First-principles data

At the PBEsol+DMFT level, Mo$_{2}$CrRuN$_{4}$ (P$\bar{3}$m1) shows a max. long-lived d moment (PM state) of 0.835 μ_B, a max. instantaneous d moment of 2.065 μ_B and a quasiparticle mass enhancement factor m*/m$_{b}$ of 1.490.

At the HSE06 hybrid DFT level, Pt$_{\mathrm{Co}}$ in Nb$_{2}$Fe$_{3}$Co (R$\bar{3}$m) (1-in-4 replacement) shows a density of states within about 0.4 eV of the Fermi energy of 0.541 states/eV per atom, a spin polarization near E$_{F}$ of 47.24 %, a M$_{tot}$ per cell of 43.84 μ_B and a maximum site-projected spin moment of 3.256 μ_B.

At the DFT-LDA level, Na$_{2}$MoCl$_{2}$F$_{4}$ (C2/m) shows a net spin moment of 0.22 μB/atom.

At the mTASK level, the (100) surface of FePtNi$_{2}$ (I$\bar{4}$m2) (t$_{film}$ = 7.3 Å) shows a net spin moment of 1.36 μB/atom.

At the GGA-PBEsol level, Hf$_{\mathrm{Ta}}$ in TaMnIr$_{2}$ (P4/mmm) (1-in-8 replacement) shows a density of states within about 0.4 eV of the Fermi energy of 0.760 states/eV per atom, a spin polarization near E$_{F}$ of -31.11 %, a M$_{tot}$ per cell of 15.5 μ_B and a maximum site-projected spin moment of 2.208 μ_B.

At the HSE06 hybrid DFT level, the (11-20) surface of PdNi5 (P-6m2) (5.1 Å film) shows a net spin moment of 0.81 μB/atom.

At the HSE06+D3(BJ) level, Au$_{\mathrm{Nb}}$ in 2H-NbS$_{2}$ (1-in-8 replacement) shows a density of states within about 0.4 eV of the Fermi energy of 0.287 states/eV per atom.

At the PET-OMAD-S (machine-learned potential) level, Ti$_{3}$Ru (Immm) shows a Voigt–Reuss–Hill shear modulus of 69.47 GPa, an aggregate Young's modulus Y (VRH) of 178.9 GPa, a polycrystalline Poisson's ratio ν (Hill average) of 0.287, a polycrystalline P-wave velocity of 5.897 km/s, a transverse wave speed c$_{T}$ in a polycrystalline solid of 3.222 km/s and a Debye temperature from elastic constants of 432.1 K.